First-principles data

SrIn2P2 in C2/m
functional: PBEsol
shear modulus (Hill average): 35.15 GPa
Young's modulus (Hill average): 87.25 GPa
Poisson's ratio (Hill average): 0.241
longitudinal speed of sound in a polycrystal: 4.591 km/s
transverse speed of sound in a polycrystal: 2.682 km/s
elastic Debye temperature: 299.8 K

tetragonal Sr2CuSb in No. 139
functional: SevenNet-l3i5+D3(BJ) (machine-learned potential)
shear modulus (Hill average): 13.98 GPa
Young's modulus (Hill average): 37.63 GPa
elastic constant C11: 60.91 GPa
elastic constant C12: 27.76 GPa
elastic constant C13: 33.47 GPa
elastic constant C33: 55.15 GPa